Computed values

## amorphous Ga-Zn mixed oxide with a molar Ga-to-Zn ratio of 5:1, O atom (bonded to 2 Ga and 2 Zn; 3.99 Å from the defect) at interstitial H (charge +1; as a hydroxyl; nearest metals Ga at 2.4 Å, Ga at 2.5 Å, Ga at 2.9 Å, Ga at 3.0 Å and Ga at 3.0 Å)
HSE06 on r²SCAN geometries results
remark: such values missed their lab check; a learned potential made the glass; the sign means little, as η is near 1
quadrupole coupling C_Q of ¹⁷O: -1.90 MHz

## a-In–Ga–Zn–O with cation ratio In:Ga:Zn = 1:4:1, O atom (bonded to 1 In and 2 Ga; 2.97 Å from the defect) at an O vacancy (charge 0; the missing O was bonded to 3 Ga; nearest metals Ga at 1.5 Å, Ga at 1.7 Å, Ga at 2.5 Å, Ga at 3.3 Å and Ga at 3.5 Å)
HSE06 on r²SCAN geometries results
remark: such values missed their lab check; a learned potential made the glass
quadrupole coupling C_Q of ¹⁷O: 5.39 MHz